Compound	Space group	Case	Theory	Theoretical Eg [eV]
Mg3ZnSeTe3	Cm	-	PBEsol+D3	1.52
SrMgCu2Ga2	P-3m1	-	r2SCAN+SOC	0.00
BaSrICl3	R3m	-	DFT-r2SCAN	5.33
LaYRu2Co2B4	C222	ε = +1.5% along [100], all other strain components zero	r2SCAN+SOC	0.00
ScCu3Al2O6	P-3m1	-	HISS	4.05
Ca4As2BrI	R-3m	at the lattice parameters of Sr4As2BrI	AM05	1.70
AgCu4Al3	P3m1	-	DFT-HSE06	0.00
Y2SeH4	R-3m	-	HSEsol	1.74